r2SCAN meta-GGA predicts that MgZn5Se2Te4 (space group P3m1) ((0001) in-plane biaxial strain of +2.4%, no out-of-plane cell relaxation) has an electron band mass of 0.14 m₀.